| formula | space group | system | functional | remark | result | experimental value |
|---|---|---|---|---|---|---|
| ilmenite-type MgSnO₃ | - | - | r²SCANh | - | computed minimum direct energy gap 4.69 eV; bandgap calculated with spin–orbit coupling (SOC) 4.49 eV; ρ 5.67 g/cc; decomposition energy (negative if stable) 11 meV/atom | MgSnO3 (phase not stated): optical gap = 3.38 eV (film, direct allowed, spray-deposited from 1:1 Mg:Sn solution, annealed at 500 C, Tauc plot) |
| SmPt₄Al₆ | No. 187 | - | MS2 | 4f levels left out | computed energy band gap 0.00 eV | - |
| Cu₆MnWSe₈ | No. 115 | - | r²SCAN+rVV10 | - | cell volume per atom 21.2 Å3/atom | - |
| Zr2CuSb3 | P-4m2 | (001) surface | r2SCAN | on (001), N next to Zr, H to Sb | Ea(NH₃* dissociation, r2SCAN) 1.74 eV; Ea(NH₃(g) dissociative adsorption, r2SCAN) 1.07 eV; r2SCAN final-state (FS) energy of NH₃ split into neighbouring adsorbates 0.53 eV; r2SCAN TS energy for NH₃ dissociation relative to the gas-phase molecule and clean surface 1.068 eV | - |
| zinc-blende GeSi | - | - | a search for surface states (r²SCAN) | - | computed extent of unoccupied surface states into the band gap 0.64 eV; computed extent of occupied surface states into the band gap 0.00 eV; computed combined extension of occupied and unoccupied surface states into the gap 0.64 eV | - |
| CdAl4As4Se | R3m | - | HSE06 | - | valence band complexity factor Nv*K* from HSE06 1.0; hole mass mh along the lowest-mass direction with the HSE06 hybrid functional 0.47 mₑ; HSE06 hole effective mass along the heaviest direction 2.53 mₑ; smallest HSE06 direct gap between the top two valence bands near the band edge 0.06 eV; assured hole Fermi surface complexity factor (HSE06) 1.0; assured HSE06 hole DOS effective mass 0.63 mₑ | - |
| NaCuTe | P4/nmm | (001) surface | r2SCAN | - | γ_surf 0.20 J/m² | - |
| BaGd₂Se₆ | No. 71 | - | r2SCAN | - | largest local moment 6.99 Bohr magnetons; magnetic polarization J 0.00 T; energy of the lowest non-ferromagnetic order relative to the ferromagnetic state -2 meV per magnetic atom | - |